| Formula | Symmetry | Case | Functional | Total magnetic moment per atom [μB/atom] |
|---|---|---|---|---|
| (11-20) rhombohedral NiCoRhIr surface | R3m, no. 160 | film thickness 3.9 Å | r²SCAN | 1.03 |